{"formula": "Ga1 N1", "case": "Mn_Ga–F_N pair, charge +1, spin 5/2, about Cs symmetry, nucleus: Ga with 4 N at 1.90 to 1.97 Å, 3.2 Å from the atom with the most spin, mean of 2 alike", "xc": "PBEsol on HSE06 geometries", "remark": "the sign means little, as η is near 1", "nuclear quadrupole coupling constant (NQCC) of gallium-69 [MHz]": 10.9}